HfSnSe4 [P-1] was studied in rVV10 (remark: doubtful: it relaxed to a cell whose proportions differ from the given one's by over 8%), where its cell volume per atom equals 27.0 Å3/atom.